crystal, space group, system, method, remark, result
YRh6Si4, P-6m2, "Pd substituting for Rh (4-fold site), 1 in 18", r²SCAN, -, substitution energy 0.21 eV
trigonal CuAl5, P-3m1, -, r²SCAN, -, lattice constant a 2.810 Å; lattice constant c 13.22 Å
orthorhombic WMoRu4Ir2, Amm2, "neutral Mo on the Ir site, periodic cell with 32 atoms", r2SCAN+SOC, -, density of states within about 0.4 eV of the Fermi level 0.731 states/eV per atom
monoclinic CsAuI4O12, C2, "neutral I monovacancy (site 1 of 2), periodic cell with 36 atoms", GGA-PBEsol, -, net spin moment of the cell 1 μB; largest spin moment on one atom 0.411 μB
cubic Cr6GaAs, Pm-3, "Si at the Ga position, site fraction 1/4", LAK, -, density of states within about 0.4 eV of the Fermi level 0.706 states/eV per atom
monoclinic La3PSe2, C2/m, -, r²SCAN, -, shortest distance between two atoms 2.962 Å
tetragonal La2Ni4AgP3, P-4m2, "neutral La on the Ni site (site 1 of 3), 30-atom host supercell, chemical potentials taken from the elemental phases", PET-OMat-S (machine-learned potential), -, formation energy 2.21 eV
monoclinic Al2B5N7, Cm, "neutral N monovacancy (site 4 of 4), 42-atom host supercell, chemical potentials taken from the elemental phases", r2SCAN+rVV10, doubtful: it includes the strain energy of another functional's geometry, formation energy 7.80 eV
CdGaSbTe, R3m, "(11-20) surface, 8.8 Å film", GGA-PBEsol, -, electron affinity 3.87 eV
tetragonal NbPd2Al3(101) surface, P4/mmm, t_film = 14.1 Å, GGA-PBEsol, -, density of states within about 0.2 eV of the Fermi level 0.400 states/eV per atom
M'-type gadolinium tantalate, -, "vanadium at the Ta position, site fraction 1/4", GGA-PBEsol, -, lattice constant a 5.105 Å; lattice constant b 5.460 Å; lattice constant c 5.303 Å; mean distance from the doped site to its 6 nearest neighbours 1.950 Å; change in volume per atom -1.587 %
rhombohedral K3ScCl6, R-3, "Ti at the Sc position, site fraction 1/4", GGA-PBEsol, doubtful, calculated widest gap near the Fermi level 3.072 eV
tetragonal Cs2TeCl4Br2(101) surface, I4/mmm, t_film = 12.2 Å, rev-vdW-DF2, -, calculated band gap 2.20 eV
orthorhombic Mg5SSe4(010) surface, Immm, t_film = 10.8 Å, rVV10, doubtful: it includes the strain energy of another functional's geometry, surface energy 0.48 J/m²
Sr2Cu7AgAs4, C2/m, close pair, LDA, -, density of states within about 0.4 eV of the Fermi level 0.252 states/eV per atom
tetragonal SrCu2Si2, I4/mmm, "Li at the Cu position, site fraction 1/10", r²SCAN, -, substitution energy 0.04 eV